First-principles data

HSE06 predicts that Na3Tl(NO3)4 (space group R32, rhombohedral) has a calculated band gap of 4.83 eV.

r2SCAN+rVV10 gives SrAg2SnSeS3 (space group P1) an energy of formation of -0.85 eV per atom.

HSE06 gives Ba2Cu3ScO6 (space group P4/mmm, tetragonal) a sizes of the largest moments within atomic spheres (Cu) of 0.67 μB.

r2SCAN+rVV10 shifted to the HSE06 gap gives Rb2PaBr4Cl2 (space group C2/m, monoclinic) an onset of direct absorption at 1 per μm of 4.54 eV, a calculated onset above band gap of 1.22 eV, an onset of direct absorption at 10 per μm of 6.29 eV, a direct absorption at 589 nm of 0.00 per μm and an efficiency of an ideal solar cell 0.5 μm thick by direct absorption of 0.1 %.